Calculated properties

HSE run on GeHfRu (P-6m2) finished: softest optical mode frequency at q = 0 (negative if unstable) = 96.62 cm⁻¹
DFT-LDA run on FeNiPt2 (P2/m) finished: N(E) within ~0.2 eV of EF = 0.955 states/eV per atom, mean Fermi velocity ⟨vF⟩ = 3.387 10⁵ m/s, spin polarization around the Fermi energy = -59.20 %, largest on-site spin moment = 2.886 Bohr magnetons
MACE-MPA-0 (machine-learned potential) run on SiV (P2_13) finished: mean atomic volume = 13.3 Å³ per atom
HSE run on Cu7Nb (Fm-3m) (remark: doubtful) finished: mean atomic volume = 13.2 Å³ per atom
PET-OMAD-S (machine-learned potential) run on CaMgPd2Si2 (P-3m1), uniaxial strain ∥ [11-20]: +1% finished: E_strain = 0.950 meV atom⁻¹, stress along the uniaxial loading direction (positive for tension) = 1.675 GPa
HSEsol run on Ga4Al3N7 (R3m) finished: theoretical smallest direct gap = 3.509 eV, directionally averaged hole effective mass (harmonic mean) = 0.721 mₑ
rVV10 run on C2H7N3S2 (P-1) finished: effective mass of electrons = 1.78 mₑ
PET-OMat-S (machine-learned potential) run on Hg2Mn4S5Se (P3m1) (remark: without LO-TO splitting) finished: ω_max(Γ) = 298 cm⁻¹
HSEsol run on Sr2Cu2O5 (Pbam), +1.2% uniaxial strain along [100] (remark: doubtful) finished: theoretical E_gap = 0.48 eV
r2SCAN-L run on hexagonal B2Hf, uniaxial strain ∥ [1-100]: +3% finished: N(E) within ~0.2 eV of EF = 0.109 states/eV per atom, E_strain = 14.47 meV atom⁻¹, stress along the uniaxial loading direction (positive for tension) = 15.45 GPa
GFN1-xTB (tight binding) run on Si5GeSn4 (R3m), +1% biaxial strain in the (10-10) plane finished: mean atomic volume = 26.7 Å³ per atom
PET-OMat-S (machine-learned potential) run on Mg3Pb3SSe5 (P3m1) finished: K0 = 53 GPa